## hydroxylated anatase TiO2(001), with 4.7 terminal OH per nm², surface Ti atom (bonded to 6 O, and to O of the adsorbate; 3.9 Å below the adsorbate-free surface's top heavy atom) beside adsorbed atomic O, coverage 0.78 per nm²
PBEsol ΔSCF on r²SCAN+rVV10 geometries results
remark: the real surface's full reconstruction is left out; its calibration, in a metal, may not carry over; a bond of the surface opens; less sure for a transition metal in a compound
core-level Ti 2p3/2 binding energy (from the vacuum level of the adsorbate-free surface, calibrated to one measured line): 462.95 eV